Calculated properties

* Cd3ZnS3Te (Cm), (010) surface, 4.1 Å film: HSE surface energy 0.2 J/m²
* half-Heusler PbPtHf, (110) surface, film thickness 9.1 Å: r²SCAN+SOC (remark: doubtful: it includes the strain energy of another functional's geometry) surface energy 1.6 J/m²
* CuAu4Pd3 (#12), (010) surface, film thickness 8.0 Å: HISS (remark: doubtful: it includes the strain energy of another functional's geometry) surface energy 1.2 J/m²
* OsK2CsO4 (#119), (100) surface, film thickness 6.4 Å: r²SCAN surface energy 0.3 J/m²